Computed values

compound, space group, method, spin splitting of the valence band [meV], α (VB spin splitting) [eV Å], spin-orbit-induced spin splitting in the conduction band [meV], spin-splitting strength α in the conduction band [eV Å]
orthorhombic C10H8N6Se2Zn, "Cmce, no. 64", r²SCAN + spin-orbit coupling, 0.00, 0.00, 0.00, 0.00
tetragonal K2(N3)Cl, "P4/mbm, no. 127", r²SCAN + spin-orbit coupling, 0.00, 0.00, 0.00, 0.00
triclinic C16H16N2O3S, "P-1, no. 2", r²SCAN + spin-orbit coupling, 0.00, 0.00, 0.00, 0.00
monoclinic Cs2Sr3I8 (cesium strontium iodide), "C2/m, no. 12", r²SCAN + spin-orbit coupling, 0.00, 0.00, 0.00, 0.00